Simulation summary

## Ag<sub>2</sub>Mg<sub>4</sub>Ga<sub>2</sub>Se<sub>7</sub>S [Pm, no. 6]
r²SCAN results
orientationally averaged effective hole mass (harmonic average): 0.681 m_0
E<sub>mix</sub> (ref. AgMg<sub>2</sub>GaS<sub>4</sub> and AgMg<sub>2</sub>GaSe<sub>4</sub>, both Pmn21): 0.894 meV atom⁻¹

## ordered Sn<sub>0.3</sub>Si<sub>0.7</sub> [Cm, no. 8], neutral missing tin atom (VSn) (site 3 of 3), 30-atom cell
GGA-PBEsol results
calculated gap between the highest occupied and lowest unoccupied levels: 0.000 eV

## Cd<sub>2</sub>PCl [R3m, no. 160], sulfur dopant on a chlorine site (SCl), under +2.4% of biaxial strain in the (0001) plane (on the ordered crystal's own axes), 1 in 7
PBE+D3 results
calculated widest band gap in the vicinity of the Fermi level: 0.514 eV
calculated gap between the highest occupied and lowest unoccupied levels: 0.000 eV

## hcp Ag [P63/mmc]
BLYP results
density of states within about 0.2 eV of the Fermi energy: 0.270 states/eV per atom
⟨v<sub>F</sub>⟩: 13.86 10⁵ m/s

## LiAg, slab cut parallel to the (110) plane, about 11 Å thick, with Y for the outermost Li
GGA-PBEsol results
work function φ: 3.01 eV

## YCo<sub>3</sub>NiB [P6/mmm, no. 191]
SevenNet-l3i5 (machine-learned potential) results
V/N: 12.4 A^3/atom

## ZrInN<sub>2</sub> [P4/mmm, no. 123]
GGA-PBE results
density of states within about 0.4 eV of the Fermi energy: 0.299 states/eV per atom
E<sub>mix</sub> (ref. InN and ZrN, both Fm-3m): 170.2 meV atom⁻¹

## ordered In<sub>0.5</sub>Al<sub>0.5</sub>P [P3m1, no. 156]
GGA-PBE results
V/N: 23.5 A^3/atom

## Ba2ScTaS6 [R-3], (11-20) surface, 7.1 Å film
HSE results
electron affinity: 4.19 eV

## CuAlNBr [I2<sub>1</sub>2<sub>1</sub>2<sub>1</sub>, no. 24], neutral lithium interstitial (Li<sub>i</sub>), under +1.6% of biaxial strain in the (001) plane (on the ordered crystal's own axes), 32-atom cell, from the pure elements
GGA-PBEsol results
formation enthalpy: -0.19 eV

## In5Ga3Se5S3 [P1]
HSEsol results
calculated widest band gap in the vicinity of the Fermi level: 1.354 eV
calculated gap between the highest occupied and lowest unoccupied levels: 1.354 eV

## Pt<sub>4</sub>SSe<sub>3</sub>Te<sub>4</sub> [P3m1, no. 156]
PBE+D3(BJ) results
density of states within about 0.4 eV of the Fermi energy: 0.348 states/eV per atom

## Ni<sub>7</sub>Si<sub>4</sub> [P-6m2, no. 187], gallium dopant on a silicon site (GaSi) (11-fold site), 8.33% Ga
GGA-PBEsol results
length of lattice vector a: 3.835 Å
cell parameter along the c axis: 9.700 Å
⟨d⟩ from the doped site to its 11 NNs: 2.470 Å
change in average atomic volume: 0.761 %

## TiPBr, neutral missing bromine atom (VBr) in a sheet, 36-atom cell
HSE results
remark: doubtful: the step to a band edge, which was taken from another method's bands, may not hold here
ionization potential: 4.70 eV

## (11-20) ZrWN<sub>2</sub> surface [P-6m2, no. 187], 3.7 Å film
r²SCAN results
work function φ: 2.94 eV

## NbMoN<sub>2</sub> [P-6m2, no. 187], tantalum dopant on a niobium site (TaNb), 1 in 8
r2SCAN+SOC results
density of states within about 0.4 eV of the Fermi energy: 0.398 states/eV per atom

## TiNbC<sub>2</sub> [R-3m, no. 166], neutral missing carbon atom (VC), 28-atom cell, from the pure elements
GGA-PBEsol results
formation enthalpy: 0.32 eV

## (100) LaYV<sub>2</sub>O<sub>8</sub> surface [I-4m2, no. 119], 3.6 Å film
GGA-PBEsol results
surface energy: 0.57 J m-2

## Na6AuCuO4 [Cmmm]
GGA-PBE results
length of lattice vector a: 13.47 Å
lattice parameter b: 13.86 Å
cell parameter along the c axis: 4.628 Å

## SnGeSi<sub>4</sub>N<sub>8</sub> [Pm, no. 6], neutral tin-on-silicon antisite defect (SnSi) (site 3 of 4), 28-atom cell, from the pure elements
PBE+D3(BJ) results
remark: doubtful: it includes the strain energy of another functional's geometry
formation enthalpy: 4.05 eV

## HfTiZr<sub>2</sub>O<sub>8</sub> [P1, no. 1]
SevenNet-l3i5 (machine-learned potential) results
E<sub>mix</sub> (ref. HfZrO<sub>4</sub> and TiZrO<sub>4</sub>, both P21): -2.654 meV atom⁻¹

## zinc-blende GaN [F-43m], (110) surface, 4.9 Å film
GGA-PBE results
ionization potential: 5.57 eV
measured: GaN (P63mc): ionisation energy 7.5 eV (p-type; sum of electron affinity and band gap)

## (010) In<sub>2</sub>Al<sub>2</sub>PAs<sub>3</sub> surface [Cm, no. 8], 6.2 Å film
PBE0@PBE results
ionization potential: 5.92 eV

## (110) LiAgF<sub>2</sub> surface [I-42d, no. 122], 3.7 Å film
GGA-PBE results
ionization potential: 6.39 eV